amorphous SiO2 with 4.1 OH per nm², reaction O-H* + MoO2Cl2 → O-MoO2Cl* + HCl at a full inhibitor layer of (3-aminopropyl)triethoxysilane (bound by APTES + H* → SiC7H18NO2* + C2H6O; 1.4 per nm²), less one molecule per cell,, 1.45 nm² cell, gas at 10 Pa
functional: transition-state theory on ωB97M-V//r2SCAN+rVV10
remark: not checked against measurements; one patch of a glass that a learned potential made; the slab has a lower form; with estimated vibrations
activation energy for reaction out of the adsorbed state from the Arrhenius equation at 400 °C: 1.29 eV
log10(k/s⁻¹) from the adsorbed state at 400 °C: 3.6
log10 of the backward rate constant (s⁻¹) at 400 °C: 8.0
log10 of the reaction probability at 400 °C: -5.2

the aqueous cleavage of the Si-H bond of Si(SiH3)(OH)2-H (a cluster model of silicon) by F⁻, 3 further explicit waters, etchant at 1 mol/L, an alternative to the lowest path found, associative path
functional: r2SCAN-D4/SMD//B3LYP-D4
remark: this method missed its lab check
effective activation Gibbs energy at 25 °C (maximum rise above the lowest preceding minimum, reactants included): 42.5 kJ/mol

substitutional hydrogen on an oxygen site, H_O, in amorphous indium gallium zinc oxide (In:Ga:Zn = 2:1:3), site average
functional: HISS
remark: a learned potential made the glass; not checked against measurements
ΔE_fill per H from H2 gas, empty vacancy q = 0, filled vacancy q = +1, EF at CBM (negative = energetically favourable): -0.33 eV
ΔE_fill per H from H2 gas, empty vacancy q = +2, filled vacancy q = +1, EF at CBM (negative = energetically favourable): -0.85 eV

SiCl2F2 on (131)-oriented C54 TiSi2 with a mixed Si/Ti terminating layer (crystal axes chosen so that a < b < c)
functional: rev-vdW-DF2
remark: this method missed its lab check
ΔE_ads (negative for stable adsorption): -0.67 eV
E_form using HF, SiH4, HCl and H2 gases as references: -4.81 eV

bare Ru(0001) facet, reaction Ni(CO)4 → Ni(CO)3* + CO* (dissociative adsorption), periodic surface cell, 1.01 nm²
functional: rev-vdW-DF2//r2SCAN+rVV10
remark: r2SCAN+rVV10 missed its lab check on barriers; a higher saddle may lie on the way; a lower path may exist; other bonds change too
ΔE‡ (from the start of the path): 0.01 eV
transition-state energy relative to the separated reactants: -3.72 eV
activation energy of the reverse reaction: 0.02 eV

bare TiN(100) surface, reaction [C4H7O]* + Ru(tmm)(CO)3 → [C4H7O]Ru(tmm)(CO)2* + CO (Ru(tmm)(CO)3 = tricarbonyl(trimethylenemethane)ruthenium) at a full inhibitor layer of butanal (bound by butanal → C4H7O* + ½ H2; 5.6 per nm²), simulation cell cross-section 1.78 nm²
functional: r2SCAN+rVV10
remark: an unconfirmed saddle
Bader net atomic charge of the reacting O at the saddle point: -1.21 e
Bader net atomic charge of the reacting Ru at the saddle point: 0.91 e
Bader net atomic charge of the reacting C at the saddle point: 1.16 e

third transition state in the aqueous cleavage of the Ge-Ge bond of Ge(GeH3)(OH)2-GeH3 (a cluster model of germanium) by HF with H3O⁺, 3 further explicit waters, etchant at 1 mol/L, its parts already together, associative path; at this point: 2 H transfers
functional: B3LYP-D4/C-PCM
Ge–Ge(leaving group) distance: 4.219 Å
imaginary frequency (absolute value): 578 1/cm

P at the Σ3 (111)[1-10] symmetric tilt grain boundary in fcc Rh, one solute atom per 0.75 nm²
functional: r²SCAN
remark: only its sign was checked against measurements; the host has moments that may be an artifact
free-surface minus interface segregation energy per solute atom (Rice-Wang, negative = embrittling), with the solute at its as-cleaved surface site: -1.21 eV
change in work of separation per unit area (solute left in its as-cleaved position): -0.26 J m-2